formula & symmetry & system & functional & remark & result \\
\hline
tetragonal GeSiC & I$\bar{4}$m2, #119 & - & hybrid DFT (HSE06) & doubtful & calculated minimum direct band gap 0.523 eV \\
tetragonal vanadium cobalt iridium silicide V$_2$CoIrSi$_2$ & P$\bar{4}$m2, #115 & -1% uniaxial deformation along [110] & hybrid DFT (HSE06) & - & calculated minimum direct band gap 1.372 eV; elastic strain energy 1.015 meV atom⁻¹; uniaxial stress (+ tensile, − compressive) -2.288 GPa \\
monoclinic CuNCO & P2$_1$/m, #11 & (001) in-plane biaxial strain of +1.5% & GLLB-SC & - & calculated minimum direct band gap 5.436 eV \\
trigonal In$_3$Ga$_3$P$_5$As & P3m1, #156 & -2% uniaxial deformation along [1$\bar{1}$00] & HSE06@PBE & - & calculated minimum direct band gap 1.285 eV \\
trigonal K$_6$OSe$_2$ & P$\bar{3}$m1, #164 & +1.5% [1$\bar{1}$00]/[0001] shear strain & hybrid DFT (HSE06) & - & calculated minimum direct band gap 2.692 eV; median energy of optical transitions 6.648 eV; elastic strain energy 0.269 meV atom⁻¹; shear stress 0.190 GPa \\
monoclinic barium strontium magnesium oxide BaSrMg$_4$O$_6$ & C2/m, #12 & - & GW (G₀W₀@HSE06) & - & calculated minimum direct band gap 4.722 eV \\
cubic yttrium gallium oxide YGaO$_3$ & Pm$\bar{3}$m, #221 & - & hybrid DFT (HSE06) & - & calculated minimum direct band gap 5.017 eV; harmonic mean of the directional hole effective masses 0.779 m_0 \\
trigonal magnesium indium tin oxide MgIn$_2$SnO$_6$ & P$\bar{3}$m1, #164 & using the MgGa$_2$SnO$_6$ cell parameters & evGW0@r2SCAN & - & calculated minimum direct band gap 2.740 eV; median energy of optical transitions 10.65 eV \\
trigonal strontium tin telluride Sr$_2$SnTe$_3$ & P$\bar{3}$m1, #164 & - & evGW0@PBEsol & - & calculated minimum direct band gap 2.046 eV \\
monoclinic hafnium zirconium molybdenum oxide HfZrMo$_4$O$_{16}$ & C2, #5 & - & SCAN & - & calculated minimum direct band gap 3.316 eV \\
stannite Cu$_2$CdSiTe$_4$ & I$\bar{4}$2m, #121 & (110) in-plane biaxial strain of +1.2% & DFT (r2SCAN) & - & calculated minimum direct band gap 0.626 eV \\
ordered AgCuAl₀.₅In₀.₅GaSe₂Te₂ & C2 & -1% (100) biaxial strain & DFT (r2SCAN) & - & calculated minimum direct band gap 0.637 eV \\
AgNCO & P21/m & at 4.5 GPa & TPSSh & - & calculated minimum direct band gap 4.018 eV \\
trigonal W$_3$MoS$_7$Te & P3m1, #156 & - & HSEsol & - & calculated minimum direct band gap 1.321 eV \\
trigonal indium gallium arsenide In$_5$GaAs$_6$ & P3m1, #156 & - & HSE06+D3(BJ) & - & calculated minimum direct band gap 0.339 eV \\
trigonal Hf$_2$SnS$_2$Se$_4$ & P3m1, #156 & under an applied pressure of 1 GPa & HSE06+D3 & - & calculated minimum direct band gap 2.069 eV; harmonic mean of the directional hole effective masses 0.281 m_0 \\